We ran PBEsol on a two-dimensional structure of Ga4Se3S and found that its electron affinity (EA) is 3.81 eV. When a sheet of W2Se3S (+2% biaxial strain in its plane) is calculated with PBE, the electron affinity (EA) is 3.94 eV. When a two-dimensional structure of TiSn2S3Se3 is calculated with SCAN (remark: doubtful), the electron affinity (EA) is 6.05 eV. When a two-dimensional structure of Zr2SSe3 is calculated with PW91, the electron affinity (EA) is 5.57 eV. When a sheet of Zn2PBr (+0.75% uniaxial strain along a shortest lattice vector) is calculated with HSE06@PBE (remark: doubtful), the electron affinity (EA) is 3.62 eV. When a two-dimensional structure of Pb2SSe (+0.75% equibiaxial in-plane strain) is calculated with PBEsol (remark: doubtful), the electron affinity (EA) is 3.21 eV. We ran PBEsol on a two-dimensional structure of LiBiCl4 (+1.5% equibiaxial in-plane strain) and found that its electron affinity (EA) is 4.79 eV. We ran PBE on a two-dimensional structure of Sn2GeSe6 (+6% equibiaxial in-plane strain) and found that its electron affinity (EA) is 5.90 eV. When a two-dimensional structure of SnS2 is calculated with HSE06@PBE, the electron affinity (EA) is 5.03 eV. When a two-dimensional structure of Sc6SSe4Te4 is calculated with LDA (remark: doubtful), the electron affinity (EA) is 5.21 eV. When a two-dimensional structure of MoTe2 (+3.6% equibiaxial in-plane strain) is calculated with PBE, the electron affinity (EA) is 4.24 eV. When a two-dimensional structure of HgNiCl4 is calculated with r2SCAN+rVV10, the electron affinity (EA) is 5.07 eV. We ran HSE06@PBE on a two-dimensional structure of SnSO4 (-0.5% equibiaxial in-plane strain) and found that its electron affinity (EA) is 3.26 eV. When a sheet of PbBr2 (+2.4% biaxial strain in its plane) is calculated with BLYP, the electron affinity (EA) is 4.07 eV. When a sheet of SnHfS2Se2 is calculated with r2SCAN (remark: doubtful), the electron affinity (EA) is 6.22 eV. We ran r2SCAN on a two-dimensional structure of HfZr3S8 and found that its electron affinity (EA) is 5.24 eV. We ran PBEsol on a sheet of HgTaSeS2 and found that its electron affinity (EA) is 4.45 eV. We ran LAK on a sheet of Sc4S3Se3 and found that its electron affinity (EA) is 4.90 eV. We ran r2SCAN on a two-dimensional structure of Sb2SeTe2 (+1.5% uniaxial strain along the shortest lattice vector) (remark: doubtful) and found that its electron affinity (EA) is 4.24 eV. We ran HSE06 on a two-dimensional structure of WMoS4 and found that its electron affinity (EA) is 3.86 eV. When a two-dimensional structure of WMoSe3Te is calculated with HSE06@PBE (remark: doubtful), the electron affinity (EA) is 3.51 eV. When a two-dimensional structure of AsSbSTe2 is calculated with PBE+SOC, the electron affinity (EA) is 4.33 eV. When a two-dimensional structure of MoO3 (-0.8% equibiaxial in-plane strain) is calculated with PBE, the electron affinity (EA) is 6.66 eV. When a two-dimensional structure of SnGeBi4Se8 is calculated with PW91, the electron affinity (EA) is 4.96 eV. When a two-dimensional structure of GaS (+1% in-plane uniaxial strain perpendicular to the shortest lattice vector, other dimensions fixed) is calculated with HSE06@PBE, the electron affinity (EA) is 3.67 eV. When a two-dimensional structure of Hf2ZrS4Se2 (+1.6% uniaxial strain along the shortest lattice vector) is calculated with PBE, the electron affinity (EA) is 5.11 eV. When a two-dimensional structure of PbSnO2 is calculated with PBEsol, the electron affinity (EA) is 1.98 eV. We ran r2SCAN on a two-dimensional structure of AgP2BiSe6 (remark: doubtful) and found that its electron affinity (EA) is 4.20 eV. When a two-dimensional structure of VSe2 (-1% equibiaxial in-plane strain) is calculated with rSCAN, the electron affinity (EA) is 5.25 eV. When a two-dimensional structure of ScSbSeTe2 (ε = +1% along the shortest lattice translation, zero transverse strain) is calculated with RPBE (remark: doubtful), the electron affinity (EA) is 4.75 eV. When a two-dimensional structure of Sb2STe2 is calculated with PBE0@PBE (remark: doubtful), the electron affinity (EA) is 4.41 eV. We ran LDA on a two-dimensional structure of SnGeS4 (at the lattice parameters of SnGeSe4) and found that its electron affinity (EA) is 6.34 eV.